Ti adatom on Nb(100) by r²SCAN+rVV10 (remark: the program warned about an electronic state; functionals disagree on its spin) => d$_{min}$(adatom–Nb) at the saddle point of the lowest-energy hopping path 2.54 Å, adatom z coordinate at the saddle point of the easiest hop, with the clean surface's topmost atom at z = 0 1.33 Å, Bader partial charge at the lowest-barrier hop's transition state 0.40 e, magnitude of the adatom's Hirshfeld magnetic moment (spin only) at the easiest hop's transition state 0.80 μ_B